First-principles data

[GGA-PBEsol] cubic Rh (Fm-3m), solute Ru on the (111) surface, Ru adatom attached to the close-packed B-type step (triangular microfacet) of unreconstructed vicinal (332), terrace width 12.3 Å, one Ru per 8.0 Å of step: magnetic moment of Ru = 0.7 μB